amorphous Ga2O3, O atom (bonded to 3 Ga; 2.80 Å from the defect) at an O vacancy holding two H (charge +2; as one H on metal and a hydroxyl; the missing O was bonded to 3 Ga; nearest metals Ga at 1.8 Å, Ga at 1.9 Å, Ga at 2.4 Å, Ga at 3.1 Å and Ga at 3.5 Å) by LAK on r²SCAN geometries (remark: such values missed their lab check; a learned potential made the glass) → C_Q (e²qQ/h) of ¹⁷O 4.51 MHz
oxygen vacancy with incorporated sulfur near the interface between amorphous Al2O3 and the amorphous InGaZnO4 beneath it, 0.2 Å from interface 1 on the amorphous InGaZnO4 side by r²SCAN (remark: one site in one model; not checked against measurements) → binding energy of S relative to a free S atom (positive if bound), charge state +1 before and after binding 2.92 eV, binding energy of S relative to a free S atom (positive if bound), charge state 0 before and after binding 3.32 eV
ligand-transfer intermediate in the gas-phase reaction RhCl(PF3)2 + AlH(CH3)2 → RhH(PF3)2 + Al(CH3)2Cl, singlet state, old and new bonds both present by PBE0-D3(BJ)//ωB97X-D3(BJ) (remark: not checked against measurements) → H − H(separated reactants) at 298 K -247.5 kJ/mol
AlH3Cl* → AlH2Cl* + H* on Al/Sc-terminated Al3Sc(111) by optB88-vdW//rev-vdW-DF2 (remark: the same calculation in rev-vdW-DF2 missed its lab check; the saddle has no imaginary mode on a rigid slab; the saddle is mainly another motion than the bond's breaking) → transition-state energy relative to the adsorbed reactant 0.05 eV